- InGaZnO₄ (amorphous, quench rate = 270 K/ps), Zn atom (bonded to 4 O; 3.91 Å from the defect) at an O vacancy (charge +2; the missing O was bonded to 1 In and 2 Ga; nearest metals Ga at 1.6 Å, Ga at 2.1 Å, In at 2.3 Å, In at 3.3 Å and Zn at 3.6 Å): r2SCAN (remark: not checked against measurements; a learned potential made the glass; includes a lasting rearrangement of the glass; without the cell's charged background, about 0.2 eV higher per unit of positive charge; with the core hole its sign may differ) initial-state Zn 1s binding-energy shift (relative to its element's mean in the defect-free film) -0.27 eV, initial-state Zn 1s binding-energy shift (relative to the same atom without the defect) -0.11 eV